DFT-PBEsol gives a neutral missing O atom in rhombohedral InNaO2 (R-3m, #166) (28-site supercell) a mean radial displacement of the defect's first coordination shell (positive outward) of 0.023 Å and a maximum host-atom displacement of 0.092 Å.